We ran ωB97M-V//r2SCAN+rVV10 on the reaction O-H* + HfCp(NMe2)3 → O-Hf(C5H5)(NMe2)2* + HNMe2 (HfCp(NMe2)3 = (cyclopentadienyl)tris(dimethylamido)hafnium) on α-cristobalite SiO2(101) with 4.9 Q³ silanols per nm² (1.63 nm² cell) (remark: r2SCAN+rVV10 missed its lab check on barriers; a lower path may exist) and found that its activation barrier relative to the adsorbed state is 0.15 eV and its transition-state energy relative to the separated reactants is -0.98 eV. We ran r2SCAN+rVV10 on tricarbonyl(1,3-cyclohexadiene)ruthenium adsorbed on a full inhibitor layer of butanethiol (bound by BuSH → C4H9S* + ½ H2; 6.1 per nm²) on clean (111) surface of copper (1.48 nm² cell) and found that its shortest H···H distance between the molecule and an inhibitor is 2.24 angstrom, its elevation of the precursor's Ru above the highest non-hydrogen atom of the undisturbed layer is 3.9 angstrom and its net Bader charge on the adsorbed molecule is -0.01 e. We ran transition-state theory on HSE06-D3(BJ)//r2SCAN+rVV10 on the reaction MoCl5 → MoCl3* + Cl* + Cl* (in which further bonds part too) on wurtzite-phase ZnO(0001) hydroxylated to a coverage of 5.6 bridge-bonded OH per nm² (1.08 nm² cell, gas at 10 Pa) (remark: r2SCAN+rVV10 missed its lab check on sticking probabilities; a lower path may exist; other bonds change too; the polar slab has an unscreened field) and found that its decadic logarithm of the reverse reaction rate constant, k in s⁻¹, at 250 °C is -3.0 and its log10 of the probability of reaction per gas-surface collision at 250 °C is 0.0. We ran transition-state theory on optB88-vdW//r2SCAN+rVV10 on the reaction Mo(CO)6 → Mo(CO)5* + CO* at a full inhibitor layer of C6H6 (bound by C6H6 → C6H5* + ½ H2; 2.6 per nm²) on clean (110) surface of molybdenum (1.54 nm² cell, gas at 10 Pa) (remark: not checked against measurements; from a constrained structure, not a true saddle; the inhibitors move aside, over an unknown barrier; the rate leaves out the wait in a deeper state, so may be far too fast; the top is only an upper limit; the top may be a constrained point on the way into the layer; with estimated vibrations) and found that its log10 of net reaction events per site per second at 150 °C, disregarding competing reactions is -3.2, its log10 of net reaction events per site per second at 250 °C, disregarding competing reactions is -3.2 and its log10 of net reaction events per site per second at 350 °C, disregarding competing reactions is -3.2. We ran HSE06-D3(BJ)//r2SCAN+rVV10 on the reaction MoH2(PhEt)* + H2 → MoH3(PhEt·H)* on Si(100)-(2×1), with one H on each dimer atom, carrying the product of Mo(PhEt)2 → Mo(PhEt)* + PhEt (with further changes of bonds) (1.18 nm² cell) (remark: not checked against measurements; the precursor's own reaction is doubtful) and found that its reaction energy from the separated reactants to the adsorbed products is 0.29 eV. When tricarbonyl(trimethylenemethane)ruthenium adsorbed on a full inhibitor layer of aniline (bound by aniline → C6H6N* + H*; 1.7 per nm²) on pristine amorphous HfO2 (1.19 nm² cell, gas at 10 Pa) is calculated with transition-state theory on HSE06-D3(BJ)//r2SCAN+rVV10 (remark: not checked against measurements; one patch of a glass that a learned potential made; with estimated vibrations), the base-10 logarithm of the equilibrium fractional coverage of the intact adsorbate at 250 °C, without reactions is -5.8. We ran transition-state theory on rev-vdW-DF2//r2SCAN+rVV10 on the reaction W-[C4H11Si]* + HfCl4 → W-HfCl3* + [C4H11Si]Cl at a full inhibitor layer of butylsilane (bound by SiH3(nBu) → SiC4H11* + ½ H2; 4.7 per nm²) on clean (110) surface of tungsten (1.48 nm² cell, gas at 10 Pa) (remark: not checked against measurements; from a constrained structure, not a true saddle; the final products' energy is unknown; with estimated vibrations) and found that its log10 of net reaction events per site per second at 150 °C, disregarding competing reactions is -33.9, its log10 of net reaction events per site per second at 250 °C, disregarding competing reactions is -27.7 and its log10 of net reaction events per site per second at 350 °C, disregarding competing reactions is -23.4. We ran transition-state theory on r2SCAN+rVV10 on H2 adsorbed on a full inhibitor layer of CF3COOH (bound by CF3COOH → C2O2F3* + ½ H2; 6.3 per nm²) on bare Ru(0001) (1.57 nm² cell, gas at 10 Pa) (remark: this method missed its lab check on layers' densities and losses) and found that its base-10 logarithm of the equilibrium fractional coverage of the intact adsorbate at 250 °C, without reactions is -4.9. When the reaction MoCl5 → MoCl4* + Cl* at a full inhibitor layer of phenol (bound by phenol → C6H5O* + ½ H2; 5.6 per nm²), less one molecule per cell, on bare TiN(100) surface (1.78 nm² cell) is calculated with r2SCAN+rVV10 (remark: not checked against measurements; the top may be a constrained point on the way into the layer), the transition-state energy relative to the separated reactants is -0.28 eV and the ETS(inhibited) − ETS(uninhibited), each at its best site is 5.35 eV. We ran transition-state theory on optB88-vdW//r2SCAN+rVV10 on the reaction Ru(tmm)(CO)3 → Ru(tmm)(CO)2* + CO (Ru(tmm)(CO)3 = tricarbonyl(trimethylenemethane)ruthenium) at a full inhibitor layer of (dimethylamino)trimethylsilane (bound by SiMe3(NMe2) + H* → SiC3H9* + C2H7N; 2.3 per nm²) on hydroxylated rutile SnO2(110), with 4.7 terminal OH and 4.7 bridging OH per nm² (1.29 nm² cell, gas at 10 Pa) (remark: not checked against measurements; from a constrained structure, not a true saddle; sensitive to the slab's thickness; the final products' energy is unknown; with estimated vibrations) and found that its log10 of net reaction events per site per second at 150 °C, disregarding competing reactions is -45.1, its log10 of net reaction events per site per second at 250 °C, disregarding competing reactions is -36.4 and its log10 of net reaction events per site per second at 350 °C, disregarding competing reactions is -30.5. We ran r2SCAN+rVV10 on tricarbonyl(trimethylenemethane)ruthenium adsorbed on a full inhibitor layer of ethanol (bound by EtOH + OH* → C2H5O* + H2O; 3.4 per nm²) on model native oxide of Mo: a-MoO3, 4.1 OH nm⁻² (1.46 nm² cell) (remark: not checked against measurements; one patch of a glass that a learned potential made) and found that its adsorption energy of the intact molecule, negative when bound is -0.71 eV. We ran r2SCAN+rVV10 on the reaction Mo(CO)6 → Mo(CO)5* + CO at a full inhibitor layer of octylphosphonic acid (bound by OctPO3H2 → OctPO3H2*; 4.5 per nm²), less one molecule per cell, on amorphous Al2O3 with 7.2 OH per 100 Å² of surface (1.11 nm² cell) (remark: not checked against measurements; a higher saddle may lie on the way; an unconfirmed saddle; one patch of a glass that a learned potential made; the reference layer relaxed to a lower form; the slab has a lower form) and found that its transition-state energy relative to the separated reactants is 1.80 eV and its activation barrier relative to the adsorbed state is 2.41 eV. When the reaction [C4H9O3P]H* + Hf(NMe2)4 → [C4H9O3P]Hf(NMe2)3* + HNMe2 (Hf(NMe2)4 = tetrakis(dimethylamido)hafnium) at a full inhibitor layer of butylphosphonic acid (bound by BuPO3H2 → PC4H10O3* + H*; 3.8 per nm²), less one molecule per cell, on clean (001) surface of C54-type TiSi2 (1.57 nm² cell, gas at 10 Pa) is calculated with transition-state theory on rev-vdW-DF2//r2SCAN+rVV10 (remark: not checked against measurements; from a constrained structure, not a true saddle; the slab has a lower form; the true top may be higher; with estimated vibrations), the Arrhenius activation energy of the surface reaction starting from the adsorbed state at 250 °C is 0.27 eV, the lg(k/s⁻¹) for the reaction starting from the adsorbed state, 250 °C is 5.4 and the log10 of the probability of reaction per gas-surface collision at 250 °C is -7.9. We ran ωB97M-V//r2SCAN+rVV10 with a CCSD(T) cluster correction on the reaction Ge-H* + Si2H6 → Ge-SiH2(SiH3)* + H2 on dimerized Ge(100)-(2×1) surface saturated with one H atom per dimer atom (1.28 nm² cell) (remark: r2SCAN+rVV10 missed its lab check on barriers; other bonds change too) and found that its transition-state energy relative to the separated reactants is 1.83 eV. When H2 adsorbed on amorphous TiO2 (4.1 OH/nm²) after O-H* + RuCpEt(CO)2 → O-Ru(C5H5)(CO)2* + C2H6 (1.46 nm² cell) is calculated with r2SCAN+rVV10 (remark: one patch of a glass that a learned potential made), the minimum H(molecule)–Ti(surface) distance is 3.33 angstrom and the net Bader charge on the adsorbed molecule is 0.00 e. When MoO2Cl2 adsorbed on Si0.5Ge0.5(100) surface with each dimer's Si bearing OH and its Ge bearing H, on alternate sides of the dimer row (1.22 nm² cell, gas at 10 Pa) is calculated with transition-state theory on HSE06-D3(BJ)//r2SCAN+rVV10 (remark: not checked against measurements; a lower, reacted state exists; one random arrangement of the alloy), the base-10 logarithm of the equilibrium fractional coverage of the intact adsorbate at 250 °C, without reactions is -4.3. When the reaction Ru(tmm)(CO)3 → Ru(tmm)(CO)2* + CO (Ru(tmm)(CO)3 = tricarbonyl(trimethylenemethane)ruthenium) at a full inhibitor layer of pinacolborane (bound by HBpin + H* → BC6H12O2* + H2; 1.7 per nm²), less one molecule per cell, on a-Si3N4 with 4.3 NH2/nm² and 4.3 NH/nm² (1.16 nm² cell, gas at 10 Pa) is calculated with transition-state theory on r2SCAN+rVV10 (remark: not checked against measurements; its edge-sharing tetrahedra may be unusually reactive; one patch of a glass that a learned potential made; the slab has a lower form; with estimated vibrations), the Ea for desorption of the gaseous product (Arrhenius, 250 °C) is 0.26 eV, the log10 of the prefactor of desorption of the gaseous product in s⁻¹ at 250 °C is 14.2 and the log10 k_des (k_des in s⁻¹) for the gaseous product at 250 °C is 11.8. When MoO2Cl2 adsorbed on a full inhibitor layer of butylphosphonic acid (bound by BuPO3H2 → PC4H10O3* + ½ H2; 4.8 per nm²) on clean (111) surface of platinum (1.67 nm² cell, gas at 10 Pa) is calculated with transition-state theory on r2SCAN+rVV10 (remark: not checked against measurements; with estimated vibrations), the base-10 logarithm of the equilibrium fractional coverage of the intact adsorbate at 400 °C, without reactions is -7.9. When the reaction [C4H9O3P]H* + HfCl4 → [C4H9O3P]HfCl3* + HCl at a full inhibitor layer of butylphosphonic acid (bound by BuPO3H2 + OH* → PC4H10O3* + H2O; 1.4 per nm²) on a-WO3 with 4.1 OH/nm² (W native oxide model) (1.46 nm² cell) is calculated with ωB97M-V//r2SCAN+rVV10 (remark: not checked against measurements; one patch of a glass that a learned potential made), the reaction energy to the fully separated products, referenced to the separated reactants is -0.89 eV. When the reaction MoH(C5H5)2* + H2 → MoH2(C5H5)2* + H* (with that H on an atom that held the fragment, and then MoC10H12 leaves to the gas) on Cp2MoH2-exposed amorphous Ta2O5 (4.7 OH·nm⁻²) carrying O-MoH(C5H5)2* from reaction with O-H*, with H2 released (1.27 nm² cell, gas at 10 Pa) is calculated with transition-state theory on optB88-vdW//r2SCAN+rVV10 (remark: not checked against measurements; a lower path may exist; an upper limit; one patch of a glass that a learned potential made; the precursor's own reaction is doubtful; the slab has a lower form), the log10 of net reaction events per site per second at 150 °C, disregarding competing reactions is -9.3, the log10 of net reaction events per site per second at 250 °C, disregarding competing reactions is -6.9, the log10 of net reaction events per site per second at 350 °C, disregarding competing reactions is -5.1 and the log10 of net reaction events per site per second at 450 °C, disregarding competing reactions is -3.9. When the reaction MoCl5 → MoCl4* + Cl* at a full inhibitor layer of butanethiol (bound by BuSH → C4H9S* + ½ H2; 6.5 per nm²) on bare NiAl(110) surface (0.92 nm² cell) is calculated with r2SCAN+rVV10 (remark: not checked against measurements; a higher saddle may lie on the way; a surface atom is drawn up, over an unknown barrier; an unconfirmed saddle; the inhibitors move aside, over an unknown barrier), the transition-state energy relative to the separated reactants is 0.60 eV. When the reaction Zr(NMe2)4 → C8H23N4Zr* + H* (by C-H scission; Zr(NMe2)4 = tetrakis(dimethylamido)zirconium) on disordered RuO2 adlayer on Ru(0001) with surface OH coverage of 3.8 per nm² (model of native RuOx on Ru) (1.57 nm² cell, gas at 10 Pa) is calculated with transition-state theory on optB88-vdW//r2SCAN+rVV10 (remark: r2SCAN+rVV10 missed its lab check on sticking probabilities; includes a change of the surface's moments; includes a rearrangement of the surface; its electronic state is in doubt; one patch of a glass that a learned potential made; with estimated vibrations), the lg(k/s⁻¹) for the reaction starting from the adsorbed state, 250 °C is -1.0. We ran rev-vdW-DF2//r2SCAN+rVV10 on the reaction [C5H14NSi]* + Ru(EtCp)2 → EtCp* + [C5H14NSi]Ru(EtCp)* (Ru(EtCp)2 = bis(ethylcyclopentadienyl)ruthenium) at a full inhibitor layer of (dimethylamino)trimethylsilane (bound by SiMe3(NMe2) → SiC5H14N* + ½ H2; 2.0 per nm²) on bare Rh(111) (0.99 nm² cell) (remark: not checked against measurements; from a constrained structure, not a true saddle; its electronic state is in doubt; r2SCAN+rVV10's magnetism here may be an artefact) and found that its transition-state energy relative to the separated reactants is 5.25 eV. We ran transition-state theory on rev-vdW-DF2//r2SCAN+rVV10 on the reaction O-H* + MoO2Cl2 → O-MoOCl2(OH)* on (0001) facet of hexagonal La2O3 bearing 10.0 hydroxyl (OH) groups per square nanometer (1.20 nm² cell, gas at 10 Pa) (remark: this method missed its lab check on sticking probabilities; a higher saddle may lie on the way; includes a surface proton's move; other bonds change too; the saddle may be that of another motion; the slab has a lower form; the surface has many forms, and lower ones may exist; with estimated vibrations) and found that its lg(k/s⁻¹) for the reaction starting from the adsorbed state, 250 °C is 4.4.